Compound & Space group & Method & Result \\
\hline
Ti3Nb3Sb2 & R32 & r2SCAN meta-GGA & average volume of titanium atoms by Bader partitioning 11.9 Å³; average volume of niobium atoms by Bader partitioning 19.0 Å³; average volume of antimony atoms by Bader partitioning 25.7 Å³ \\
NaIr2Ga2 & #127 & r2SCAN meta-GGA & average volume of sodium atoms by Bader partitioning 8.0 Å³; average volume of iridium atoms by Bader partitioning 22.5 Å³; average volume of gallium atoms by Bader partitioning 12.1 Å³ \\
YHfRu2 & P4/mmm & r2SCAN meta-GGA & average volume of yttrium atoms by Bader partitioning 13.2 Å³; average volume of hafnium atoms by Bader partitioning 14.1 Å³; average volume of ruthenium atoms by Bader partitioning 22.4 Å³ \\
La3Rh2Si4 & #12 & r2SCAN meta-GGA & average volume of lanthanum atoms by Bader partitioning 22.0 Å³; average volume of rhodium atoms by Bader partitioning 24.4 Å³; average volume of silicon atoms by Bader partitioning 20.6 Å³ \\
Na2CaUCl8 & #10 & r²SCAN+U & average volume of sodium atoms by Bader partitioning 9.6 Å³; average volume of calcium atoms by Bader partitioning 13.7 Å³; average volume of uranium atoms by Bader partitioning 19.1 Å³; average volume of chlorine atoms by Bader partitioning 35.8 Å³ \\
MgAl2Te3Se & #1 & r²SCAN+rVV10 & average volume of magnesium atoms by Bader partitioning 7.5 Å³; average volume of aluminum atoms by Bader partitioning 7.9 Å³; average volume of tellurium atoms by Bader partitioning 49.4 Å³; average volume of selenium atoms by Bader partitioning 41.6 Å³ \\
RbTlGeI4 & I4mm & r²SCAN+rVV10 & average volume of rubidium atoms by Bader partitioning 31.3 Å³; average volume of thallium atoms by Bader partitioning 36.8 Å³; average volume of germanium atoms by Bader partitioning 18.1 Å³; average volume of iodine atoms by Bader partitioning 50.2 Å³ \\
Sc3AlB4 & Pmmm & r2SCAN meta-GGA & average volume of scandium atoms by Bader partitioning 10.1 Å³; average volume of aluminum atoms by Bader partitioning 19.1 Å³; average volume of boron atoms by Bader partitioning 12.0 Å³ \\
Mg6GaSi2 & #71 & r2SCAN meta-GGA & average volume of magnesium atoms by Bader partitioning 8.7 Å³; average volume of gallium atoms by Bader partitioning 49.1 Å³; average volume of silicon atoms by Bader partitioning 38.4 Å³ \\
K8NbPbAs5 & #15 & r²SCAN+rVV10 & average volume of potassium atoms by Bader partitioning 24.0 Å³; average volume of niobium atoms by Bader partitioning 17.7 Å³; average volume of lead atoms by Bader partitioning 37.2 Å³; average volume of arsenic atoms by Bader partitioning 48.0 Å³ \\
BaPdScTe3 & #11 & r²SCAN+rVV10 & average volume of barium atoms by Bader partitioning 28.0 Å³; average volume of palladium atoms by Bader partitioning 20.4 Å³; average volume of scandium atoms by Bader partitioning 11.9 Å³; average volume of tellurium atoms by Bader partitioning 40.7 Å³ \\
Mg3Pd2Zn9 & #71 & r2SCAN meta-GGA & average volume of magnesium atoms by Bader partitioning 6.8 Å³; average volume of palladium atoms by Bader partitioning 21.5 Å³; average volume of zinc atoms by Bader partitioning 18.1 Å³ \\
orthorhombic silicon diarsenide & #55 & r²SCAN+rVV10 & average volume of silicon atoms by Bader partitioning 14.1 Å³; average volume of arsenic atoms by Bader partitioning 27.9 Å³ \\
LaRuSi3 & #107 & r2SCAN meta-GGA & average volume of lanthanum atoms by Bader partitioning 20.3 Å³; average volume of ruthenium atoms by Bader partitioning 20.9 Å³; average volume of silicon atoms by Bader partitioning 16.5 Å³ \\
SrRhPdSb2 & #129 & r2SCAN meta-GGA & average volume of strontium atoms by Bader partitioning 19.0 Å³; average volume of rhodium atoms by Bader partitioning 22.4 Å³; average volume of palladium atoms by Bader partitioning 22.0 Å³; average volume of antimony atoms by Bader partitioning 25.1 Å³ \\
Rb2Li14Pb3O14 & #71 & r2SCAN meta-GGA & average volume of rubidium atoms by Bader partitioning 25.2 Å³; average volume of lithium atoms by Bader partitioning 3.0 Å³; average volume of lead atoms by Bader partitioning 14.0 Å³; average volume of oxygen atoms by Bader partitioning 17.0 Å³ \\
CeAc3O6 & #148 & r²SCAN+U & average volume of cerium atoms by Bader partitioning 18.6 Å³; average volume of actinium atoms by Bader partitioning 24.0 Å³; average volume of oxygen atoms by Bader partitioning 18.1 Å³ \\
Ti2Sn & #194 & r2SCAN meta-GGA & average volume of titanium atoms by Bader partitioning 13.5 Å³; average volume of tin atoms by Bader partitioning 27.5 Å³ \\
uranium diarsenide (UAs2) & #129 & r2SCAN meta-GGA & average volume of uranium atoms by Bader partitioning 19.9 Å³; average volume of arsenic atoms by Bader partitioning 22.9 Å³ \\
iron(III) tellurite (Fe2(TeO3)3) & #62 & r²SCAN+U & average volume of iron atoms by Bader partitioning 7.8 Å³; average volume of tellurium atoms by Bader partitioning 17.9 Å³; average volume of oxygen atoms by Bader partitioning 14.7 Å³ \\
HfTiZn4 & #216 & r2SCAN meta-GGA & average volume of hafnium atoms by Bader partitioning 16.7 Å³; average volume of titanium atoms by Bader partitioning 13.1 Å³; average volume of zinc atoms by Bader partitioning 15.7 Å³ \\
Sr2MgSbO6 & Fm-3m & r2SCAN meta-GGA & average volume of strontium atoms by Bader partitioning 16.3 Å³; average volume of magnesium atoms by Bader partitioning 4.3 Å³; average volume of antimony atoms by Bader partitioning 8.3 Å³; average volume of oxygen atoms by Bader partitioning 13.7 Å³ \\
YNi2Zn10 & #69 & r2SCAN meta-GGA & average volume of yttrium atoms by Bader partitioning 15.4 Å³; average volume of nickel atoms by Bader partitioning 13.1 Å³; average volume of zinc atoms by Bader partitioning 14.6 Å³ \\
MnCl6F2 & #12 & r²SCAN+rVV10 & average volume of manganese atoms by Bader partitioning 8.5 Å³; average volume of chlorine atoms by Bader partitioning 24.8 Å³; average volume of fluorine atoms by Bader partitioning 14.3 Å³ \\